Simulation summary

When LaPS3 in Pna21 is calculated with r2SCAN, the bulk modulus B0 is 51 GPa.

We ran r2SCAN on Ga6Ni4Y in P-6m2 and found that its bulk modulus B0 is 132 GPa.

When CoFe4V in P4/mmm is calculated with r2SCAN, the bulk modulus B0 is 166 GPa.

When GaCuTi2 in P4/mmm is calculated with r2SCAN, the bulk modulus B0 is 130 GPa.

When Cr5S8 in C2/m is calculated with r2SCAN, the bulk modulus B0 is 70 GPa.

When GaNi2Ge3 in P-4m2 is calculated with r2SCAN, the bulk modulus B0 is 122 GPa.

When SrAs2O6 in P-31m is calculated with r2SCAN, the bulk modulus B0 is 126 GPa.

When Ba6N3H2Br in P-3m1 is calculated with r2SCAN, the bulk modulus B0 is 37 GPa.

We ran r2SCAN on rock-salt manganese selenide and found that its bulk modulus B0 is 72 GPa.

When TaTiGaO6 in P42nm is calculated with r2SCAN, the bulk modulus B0 is 236 GPa.

When W2Si in Fddd is calculated with r2SCAN, the bulk modulus B0 is 300 GPa.

We ran r2SCAN on Zr3NiO in Cmcm and found that its bulk modulus B0 is 162 GPa.